First-principles data

Sn3Ti2 (Cmce) (r2SCAN-optimized geometry with lattice parameters a < c < b) was studied in LAK, where its (ρ₀λ)_a, constant mean free path equals 34.2 ×10⁻¹⁶ Ω m², its resistivity–mean free path product for transport along b, constant-λ approximation equals 55.2 ×10⁻¹⁶ Ω m², its ρλ along the c axis at constant λ equals 25.0 ×10⁻¹⁶ Ω m² and its ρλ product (constant mean free path, from the direction-averaged conductivity) equals 34.3 ×10⁻¹⁶ Ω m². InLu2Ni2 (P4/mbm) (r2SCAN-optimized geometry) was studied in hybrid DFT (HSE06), where its (ρ₀λ)_a, constant mean free path equals 25.3 ×10⁻¹⁶ Ω m², its ρλ along the c axis at constant λ equals 13.9 ×10⁻¹⁶ Ω m² and its ρλ product (constant mean free path, from the direction-averaged conductivity) equals 19.9 ×10⁻¹⁶ Ω m². Within r²SCAN with spin–orbit coupling, Bi5Cu4S10 (C2/m) (crystal structure from r²SCAN, cell edges b, c, a in order of increasing length) is found to have a ρλ product (constant mean free path, from the direction-averaged conductivity) of 68.9 ×10⁻¹⁶ Ω m². antiperovskite CSc3Sn (r2SCAN-optimized geometry) was studied in r²SCAN with spin–orbit coupling, where its ρ₀ × λ, isotropic constant electron mean free path equals 19.8 ×10⁻¹⁶ Ω m². β-NbPd3 (Pmmn) (r2SCAN-relaxed structure, c < a < b) was studied in hybrid DFT (HSE06), where its (ρ₀λ)_a, constant mean free path equals 10.3 ×10⁻¹⁶ Ω m², its resistivity–mean free path product for transport along b, constant-λ approximation equals 60.5 ×10⁻¹⁶ Ω m², its ρλ along the c axis at constant λ equals 33.9 ×10⁻¹⁶ Ω m² and its ρλ product (constant mean free path, from the direction-averaged conductivity) equals 20.9 ×10⁻¹⁶ Ω m². Within LAK, Fe2P-type dinickel phosphide (r2SCAN-optimized geometry) is found to have a (ρ₀λ)_a, constant mean free path of 12.3 ×10⁻¹⁶ Ω m², a ρλ along the c axis at constant λ of 14.7 ×10⁻¹⁶ Ω m² and a ρλ product (constant mean free path, from the direction-averaged conductivity) of 13.0 ×10⁻¹⁶ Ω m². Within r²SCAN with spin–orbit coupling, AgAlLi2 (F-43m) (r2SCAN-optimized geometry) is found to have a ρ₀ × λ, isotropic constant electron mean free path of 8.90 ×10⁻¹⁶ Ω m². Within DFT (r2SCAN), Ag2Si2Sr (I4/mmm) (r2SCAN-optimized geometry) is found to have a (ρ₀λ)_a, constant mean free path of 17.5 ×10⁻¹⁶ Ω m², a ρλ along the c axis at constant λ of 12.5 ×10⁻¹⁶ Ω m² and a ρλ product (constant mean free path, from the direction-averaged conductivity) of 15.4 ×10⁻¹⁶ Ω m². molybdenum (Im-3m) (r2SCAN-optimized geometry) was studied in hybrid DFT (HSE06), where its ρ₀ × λ, isotropic constant electron mean free path equals 6.77 ×10⁻¹⁶ Ω m². Within DFT (PBEsol), Cu2SnTe3 (Imm2) (r2SCAN-optimized geometry with lattice parameters a < c < b) (remark: without dispersion, so weakly bound layers or chains may lie too far apart; it has a gap, or nearly one, in some functional, so may be no metal) is found to have a (ρ₀λ)_a, constant mean free path of 99.2 ×10⁻¹⁶ Ω m², a resistivity–mean free path product for transport along b, constant-λ approximation of 223 ×10⁻¹⁶ Ω m², a ρλ along the c axis at constant λ of 141 ×10⁻¹⁶ Ω m² and a ρλ product (constant mean free path, from the direction-averaged conductivity) of 139 ×10⁻¹⁶ Ω m². Within r²SCAN with spin–orbit coupling, Os2Zr (P63/mmc) (r2SCAN-optimized geometry) is found to have a (ρ₀λ)_a, constant mean free path of 26.3 ×10⁻¹⁶ Ω m², a ρλ along the c axis at constant λ of 13.4 ×10⁻¹⁶ Ω m² and a ρλ product (constant mean free path, from the direction-averaged conductivity) of 19.9 ×10⁻¹⁶ Ω m². RhSn2 (I4/mcm) (r2SCAN structure) was studied in DFT (r2SCAN), where its (ρ₀λ)_a, constant mean free path equals 13.5 ×10⁻¹⁶ Ω m², its ρλ along the c axis at constant λ equals 19.4 ×10⁻¹⁶ Ω m² and its ρλ product (constant mean free path, from the direction-averaged conductivity) equals 15.1 ×10⁻¹⁶ Ω m². Ag2Ca (Imma) (relaxed using the r2SCAN functional, a the shortest axis and c the longest) was studied in hybrid DFT (HSE06), where its (ρ₀λ)_a, constant mean free path equals 11.7 ×10⁻¹⁶ Ω m², its resistivity–mean free path product for transport along b, constant-λ approximation equals 18.4 ×10⁻¹⁶ Ω m², its ρλ along the c axis at constant λ equals 15.7 ×10⁻¹⁶ Ω m² and its ρλ product (constant mean free path, from the direction-averaged conductivity) equals 14.7 ×10⁻¹⁶ Ω m². CaGa2Ni (Cmcm) (r2SCAN-optimized geometry with lattice parameters a < c < b) was studied in DFT (r2SCAN), where its (ρ₀λ)_a, constant mean free path equals 12.0 ×10⁻¹⁶ Ω m², its resistivity–mean free path product for transport along b, constant-λ approximation equals 18.9 ×10⁻¹⁶ Ω m², its ρλ along the c axis at constant λ equals 10.1 ×10⁻¹⁶ Ω m² and its ρλ product (constant mean free path, from the direction-averaged conductivity) equals 12.8 ×10⁻¹⁶ Ω m². Ir3Lu2Si5 (Ibam) (r2SCAN-relaxed structure, c < a < b) was studied in LAK, where its (ρ₀λ)_a, constant mean free path equals 34.2 ×10⁻¹⁶ Ω m², its resistivity–mean free path product for transport along b, constant-λ approximation equals 30.8 ×10⁻¹⁶ Ω m², its ρλ along the c axis at constant λ equals 24.0 ×10⁻¹⁶ Ω m² and its ρλ product (constant mean free path, from the direction-averaged conductivity) equals 29.0 ×10⁻¹⁶ Ω m². Al2Ge2Sr (P-3m1) (r2SCAN-optimized geometry) was studied in hybrid DFT (HSE06) (remark: its Fermi surface is small, so slight doping could change this greatly; it has a gap, or nearly one, in some functional, so may be no metal; it may really have a gap in this method), where its (ρ₀λ)_a, constant mean free path equals 555 ×10⁻¹⁶ Ω m², its ρλ along the c axis at constant λ equals 1550 ×10⁻¹⁶ Ω m² and its ρλ product (constant mean free path, from the direction-averaged conductivity) equals 706 ×10⁻¹⁶ Ω m². Within LAK, Ti2Ni-type CoHf2 (r2SCAN-optimized geometry) is found to have a ρ₀ × λ, isotropic constant electron mean free path of 24.5 ×10⁻¹⁶ Ω m². Within DFT (PBEsol), D019 Mg0.25Cd0.75 (r2SCAN-optimized geometry) is found to have a (ρ₀λ)_a, constant mean free path of 12.0 ×10⁻¹⁶ Ω m², a ρλ along the c axis at constant λ of 11.2 ×10⁻¹⁶ Ω m² and a ρλ product (constant mean free path, from the direction-averaged conductivity) of 11.7 ×10⁻¹⁶ Ω m². Within DFT (PBEsol), InLaNi (P-62m) (r2SCAN-optimized geometry) is found to have a (ρ₀λ)_a, constant mean free path of 21.9 ×10⁻¹⁶ Ω m², a ρλ along the c axis at constant λ of 11.3 ×10⁻¹⁶ Ω m² and a ρλ product (constant mean free path, from the direction-averaged conductivity) of 16.7 ×10⁻¹⁶ Ω m². LiRuGa2 (Fm-3m) (r2SCAN structure) was studied in DFT (r2SCAN), where its ρ₀ × λ, isotropic constant electron mean free path equals 8.76 ×10⁻¹⁶ Ω m². AsLuPt (P63/mmc) (r2SCAN-optimized geometry) was studied in DFT (r2SCAN), where its (ρ₀λ)_a, constant mean free path equals 44.0 ×10⁻¹⁶ Ω m², its ρλ along the c axis at constant λ equals 16.3 ×10⁻¹⁶ Ω m² and its ρλ product (constant mean free path, from the direction-averaged conductivity) equals 28.0 ×10⁻¹⁶ Ω m². Within DFT (PBEsol), AuLi2Tl (F-43m) (r2SCAN-optimized geometry) (remark: the lattice has imaginary phonons at 295 K in one or more functionals) is found to have a ρ₀ × λ, isotropic constant electron mean free path of 10.7 ×10⁻¹⁶ Ω m². LaPbPd (P-62m) (r2SCAN-optimized geometry) was studied in DFT (r2SCAN), where its (ρ₀λ)_a, constant mean free path equals 60.8 ×10⁻¹⁶ Ω m², its ρλ along the c axis at constant λ equals 25.1 ×10⁻¹⁶ Ω m² and its ρλ product (constant mean free path, from the direction-averaged conductivity) equals 41.2 ×10⁻¹⁶ Ω m². B4Rh8Zn5 (Cmmm) (r2SCAN-relaxed structure, c < a < b) was studied in DFT (PBEsol), where its (ρ₀λ)_a, constant mean free path equals 21.0 ×10⁻¹⁶ Ω m², its resistivity–mean free path product for transport along b, constant-λ approximation equals 33.7 ×10⁻¹⁶ Ω m², its ρλ along the c axis at constant λ equals 12.2 ×10⁻¹⁶ Ω m² and its ρλ product (constant mean free path, from the direction-averaged conductivity) equals 18.8 ×10⁻¹⁶ Ω m².